First-principles data

compound; symmetry; system; theory; remark; result; experiment
SnPb3; P-4m2, tetragonal; -; LDA; doubtful; average band velocity magnitude at EF 6.764 10⁵ m/s; -
CoIrRuTa; Pmmm, orthorhombic; uniaxial [010] strain of +1.2%; PBE; -; "lattice constant a 3.779 Å; unit cell dimension b 3.867 Å; c 3.862 Å; crystal density 15.69 g cm⁻³; nearest-neighbor distance averaged over all atoms 2.702 Å; minimum distance from Co to its nearest neighbors 2.702 Å"; -
GaSe; -; atomically thin sheet; HSE06; -; conduction band minimum below the vacuum level 3.24 eV; -
alpha-InCuSe2; -; biaxially strained by -0.75% in the (001) plane; HSE06; -; calculated VBM–CBM gap 0.72 eV; unstrained InCuSe2 (chalcopyrite, I-42d): band gap 1.02 eV (300 K)
FeVC; P3m1, trigonal; +1.6% strain along [0001], no Poisson relaxation; revPBE; -; "mean density of states in a window of roughly ±0.2 eV centred on EF 0.920 states/eV per atom; average band velocity magnitude at EF 2.222 10⁵ m/s; spin polarisation near the Fermi level 21.09 %; maximum site-projected spin moment 1.402 μB; strain energy Es 2.443 meV atom⁻¹; uniaxial stress (tension positive) 4.972 GPa"; -
PdFe2; Fmmm; -; PET-OMat-S (machine-learned potential); -; ΔHf 0.01 eV/atom; -
PtNi3HfSi; P3m1; -; PBEsol; -; ΔHf -0.48 eV/atom; -
fluorite-type Sn2Pt; Fm-3m, cubic; biaxially strained by -1.6% in the (001) plane; PBEsol; -; "mean density of states in a window of roughly ±0.2 eV centred on EF 0.338 states/eV per atom; average band velocity magnitude at EF 8.895 10⁵ m/s; strain energy Es 4.614 meV atom⁻¹; mean in-plane stress (negative in compression) -2.244 GPa"; -